We ran PET-OMat-S (machine-learned potential) on FeCo10Ni (Pmm2, orthorhombic) (at 5 GPa) and found that its cell volume per atom is 10.0 Å^3/atom. When a sheet of PbI2 (-0.5% biaxial strain in its plane) is calculated with LDA, the harmonic mean of the directional hole effective masses is 0.907 m_0.